At the harmonic transition-state theory on r²SCAN+rVV10//rev-vdW-DF2 level, the loss of one I atom from adsorbed CH3CH2I to the Rh(111) surface, leaving C2H5* and I* (remark: the same calculation in rev-vdW-DF2 missed its lab check on barriers; the slab's lower magnetic state isn't used) shows a log₁₀ of the forward rate constant kf (s⁻¹) at 200 °C of 9.6, a log₁₀ of the forward rate constant kf (s⁻¹) at 300 °C of 10.2, a log₁₀ of the forward rate constant kf (s⁻¹) at 400 °C of 10.7, a base-10 logarithm of the per-site reverse rate constant in s⁻¹ at 300 °C and unit coverages of -2.3 and a reactive sticking coefficient at 300 °C (log10) of 0.0.
According to r²SCAN on HSE06 geometries, a N substitutional on O paired with H in an interstitial position in monoclinic Ga2O3 (charge +1, spin 1/2, on the O site with 3 Ga at a mean 1.87 Å, about C1 symmetry, nucleus: O with 3 Ga at 1.84 to 1.94 Å, 2.95 Å from the atom with the most spin) (remark: this charge is never the stable one; in a test radical the isotropic part was over 25% off the all-electron value) has an isotropic part of the ¹⁷O hyperfine tensor of -5.82 MHz and an anisotropic ¹⁷O hyperfine coupling constant b (A∥ = a + 2b) of -5.19 MHz.
According to rev-vdW-DF2, adsorbed Al(acac)(CH3)2 on molybdenum (111) (acac: acetylacetonate) has a change in zero-point energy upon adsorption of -0.07 eV, an adsorbate net charge from Bader charge analysis of -1.07 e, an adsorbate-induced work function change, one adsorbate per 1.55 nm² of -0.49 eV and a highest-frequency harmonic mode of the adsorbate of 3039 cm⁻¹.
At the r²SCAN+rVV10 level, a Sn atom (in C8H25N4Sn; bonded to 4 N, and to 2 O of the surface) of reacted Sn(NMe2)4 (turned into C8H25N4Sn (with H from the slab, on Hf and O)) on hydroxylated monoclinic HfO2(-111), with 2.3 terminal OH and 2.3 bridging OH per nm² (coverage 0.76 per nm²) (remark: other products may be lower) shows a smallest bond length d(Sn–N) of 2.07 angstrom, a largest bonded Sn–N distance of 2.47 angstrom, a closest Sn–O contact distance to the surface of 2.10 angstrom, a longest Sn–O(surf) bond length of 2.23 angstrom and a height along the surface normal, measured from the adsorbate-free slab's topmost heavy atom of 1.1 angstrom.
According to DFT (LDA), a 5-layer stack of MoS2 in AbA BcB CaC AbA BaB stacking (stacking written from the bottom layer up, anion sites capitalized) (remark: not checked against measurements) has a valence-band maximum (VBM) vs. vacuum above the slab of -5.481 eV and an E_CBM − E_vac (top side) of -4.721 eV.
At the r²SCAN+rVV10 level, TiCl4 on amorphous InGaZnO4 with 6.9 OH/nm² (undissociated, 0.86 molecules/nm²) (remark: one small patch, and a learned potential made the glass; the surface is metastable, as it has a lower form; a bond of the surface opens) shows a shortest bond length between an Cl atom of the adsorbate and an In atom of the surface of 2.52 angstrom, a shortest bond length between an Ti atom of the adsorbate and an O atom of the surface of 1.69 angstrom, a smallest H-acceptor separation among surface-donated O-H···Cl hydrogen bonds of 2.42 angstrom and a largest Ti-Cl bond length change, adsorbed minus free molecule of 0.317 angstrom.
At the scalar-relativistic PBE0 level, the titanium–manganese neutral-atom pair in isolation (lowest electronic state obtained, classical binary collision, repulsive part of the potential only, energy in the centre-of-mass frame) (remark: not checked against measurements) shows a transport cross section at 100 eV of 2.78 Å², a transport cross section at 300 eV of 1.76 Å², a transport cross section at 1000 eV of 0.983 Å² and a transport cross section at 3000 eV of 0.487 Å².
At the HSE06 + Boltzmann transport with a constant mean free path level, Mg2Ru5B4 (space group Pbam) (r2SCAN structure, axes c < a < b) (remark: the same calculation in r2SCAN missed its lab check; so anisotropic that a polycrystal's value can lie far from the mean) shows a nH(295 K) from the magnitude of the mean Hall coefficient of 7.13 ×10²² cm⁻³ and a Hall mobility per nm of mean free path at 295 K of 0.388 cm²/(V s).
At the DD-RSH-CAM level, Ti on Sn's site in rutile SnO2 (space group P42/mnm) (remark: this method missed its lab check on levels) shows an emission linewidth at 300 K for electron capture by the +1 charge state of 0.73 eV.
At the DFT-r2SCAN level, (N2)_i in amorphous In–Ga–Zn–O (In:Ga:Zn = 10:1:1) (EF = E_CBM, with respect to N2(g), site bordering a void, geometry at charge 0: N2 molecule, one N with d(N–In) = 2.61 Å, the other without metal bonds) (remark: a learned potential made the glass; not checked against measurements; without dispersion; one site in one model) shows a formation energy in charge state 0 of 1.47 eV.
At the DFT-HSE06 level, an O vacancy in a stack of orthorhombic Hf0.5Zr0.5O2 between W(001) electrodes with 6.0 more O per nm² (8.9 Å from the electrode's outer plane at interface 2, in the orthorhombic Hf0.5Zr0.5O2, at a site bonded to 2 Hf + 1 Zr, 7.5×10¹³ per cm²) (remark: one site in one model) shows a defect-induced gain in Bader electrons of the electrode of 0.85 and a shortest distance d(Zr–Hf) across the vacancy site of 3.89 angstrom.
At the HSE06 on r²SCAN geometries level, heavily Ga-doped 4H-SiC (P6_3mc) with 2.08% substitution on the C sublattice (1.0×10²¹ cm⁻³) (neutral dopants periodically arranged on hexagonal sites (4 Si neighbors, symmetry 3m), undoped lattice constants from r2SCAN, SOC omitted) (remark: not checked against measurements; another form is close in energy, and other methods may prefer it; the valence band edge is ill-defined) shows a calculated mean energy of the second-lowest minority-spin impurity band in the gap (above the valence band edge) of 1.36 eV, a calculated bottom of the second-lowest minority-spin impurity band in the gap (above the valence band edge) of 1.28 eV, a calculated top of the second-lowest minority-spin impurity band in the gap (above the valence band edge) of 1.45 eV, a filling of the second-lowest minority-spin impurity band in the gap of 50 %, a share on Ga of the second-lowest minority-spin impurity band in the gap of 31 % and a weight of the second-lowest minority-spin in-gap impurity band on the atoms neighboring Ga of 26 %.